a-HfO$_2$ with an OH site density of 6.7 sites/nm², reaction O-H* + LaCp3 → O-La(C5H5)2* + CpH (LaCp3 = tris(cyclopentadienyl)lanthanum), 1.19 nm² cell, gas at 10 Pa | transition-state theory on ωB97M-V//r2SCAN+rVV10 (remark: r2SCAN+rVV10 missed its lab check on sticking probabilities; one patch of a glass that a learned potential made) | activation energy for reaction out of the adsorbed state from the Arrhenius equation at 250 °C: 0.50 eV | log k (base 10, k in s⁻¹) for the surface reaction from the adsorbed state at 250 °C: 7.8 | log k$_b$ (base 10, backward reaction, s⁻¹) at 250 °C: 5.0 | log10 of the reactive sticking coefficient at 250 °C: 0.0
a-SiO$_2$ with an OH site density of 4.1 sites/nm², reaction O-H* + MoCl5 → O-MoCl4* + HCl at a full inhibitor layer of octylphosphonic acid (bound by OctPO3H2 + OH* → PC8H18O3* + H2O; 4.1 per nm²), less one molecule per cell,, 1.45 nm² cell, gas at 10 Pa | transition-state theory on rev-vdW-DF2//r2SCAN+rVV10 (remark: not checked against measurements; an unconfirmed saddle; one patch of a glass that a learned potential made; the reference layer relaxed to a lower form; the slab has a lower form; with estimated vibrations) | activation energy for reaction out of the adsorbed state from the Arrhenius equation at 400 °C: 1.26 eV | log k (base 10, k in s⁻¹) for the surface reaction from the adsorbed state at 400 °C: 2.3 | log k$_b$ (base 10, backward reaction, s⁻¹) at 400 °C: 2.1 | log10 of the reactive sticking coefficient at 400 °C: -9.7